Crystal & Symmetry & Case & Theory & Remark & Result \\
\hline
InP & - & interstitial Hf (Hf$_{\mathrm{i}}$) diffusion, zinc-blende, net charge +4 & RPA+ on HSE06's orbitals & - & 3D migration barrier 2.51 eV \\
Ca$_{2}$BiGaO$_{6}$ & P2$_{1}$/c & Ga antisite on the Ca site (Ga$_{\mathrm{Ca}}$) & r2SCAN with HSE06 band edges & further charges may be stable & charge-state transition level (+1/−1) referenced to the VBM 2.72 eV; charge-state transition level (+1/−1) under the CBM 0.02 eV \\